Simulation summary

Crystal  Symmetry  Case  Functional  Number of unpaired spins in the +2 charge state (4f electrons not counted)  Number of unpaired spins in the +1 charge state (4f electrons not counted)  Number of unpaired spins in the 0 charge state (4f electrons not counted)  Number of unpaired spins in the -1 charge state (4f electrons not counted)
NbDySr2O6  No. 14  magnesium substituting for dysprosium (Mg_Dy)  r2SCAN with HSE06 band edges  1  0.00  1  0.00